According to the study of a defect (r²SCAN, along one configuration coordinate), the Ti_V defect in calcium vanadium nitride (Ca7V3N9) (P2_1/m) has a defect's Huang-Rhys factor of 5.1 and a room-temperature width of the acceptor's emission band of 0.38 eV. At the the study of a defect (r²SCAN, along one configuration coordinate) level, N on O's site in ZnH2C4O4 (C2/c) shows a defect's Huang-Rhys factor of 12.2 and a room-temperature width of the acceptor's emission band of 0.64 eV. At the the study of a defect (r²SCAN, along one configuration coordinate) level, N on O's site in bixbyite In2O3 (Ia-3) shows a defect's Huang-Rhys factor of 17.1 and a room-temperature width of the acceptor's emission band of 0.519 eV. According to the study of a defect (r²SCAN+rVV10, along one configuration coordinate), N on O's site in alpha-PtO2 (P-3m1) has a defect's Huang-Rhys factor of 4.8 and a room-temperature width of the acceptor's emission band of 0.35 eV. At the the study of a defect (r²SCAN+rVV10, along one configuration coordinate) level, Ge on As's site in MgZnSn2As4 (I-4) shows a defect's Huang-Rhys factor of 4.9 and a room-temperature width of the acceptor's emission band of 0.19 eV. At the the study of a defect (r²SCAN, along one configuration coordinate) level, the Sb_Te defect in alpha-TeO2 shows a defect's Huang-Rhys factor of 13.8 and a room-temperature width of the acceptor's emission band of 0.622 eV. According to the study of a defect (r²SCAN, along one configuration coordinate), the Zn_Ga defect in calcium gallium sulfide (CaGa2S4) (P2_1/c) has a defect's Huang-Rhys factor of 24.6 and a room-temperature width of the acceptor's emission band of 0.472 eV. At the the study of a defect (r²SCAN, along one configuration coordinate) level, the B_Si defect in SiO2 (Ibam) shows a defect's Huang-Rhys factor of 15.0 and a room-temperature width of the acceptor's emission band of 0.957 eV. According to the study of a defect (r²SCAN, along one configuration coordinate), the Ga_Ge defect in BaGeN2 (Pbca) has a defect's Huang-Rhys factor of 8.5 and a room-temperature width of the acceptor's emission band of 0.423 eV. At the the study of a defect (r²SCAN+rVV10, along one configuration coordinate) level, the N_O defect in Sr5Sb2O2 (Ima2) shows a defect's Huang-Rhys factor of 16.1 and a room-temperature width of the acceptor's emission band of 0.36 eV.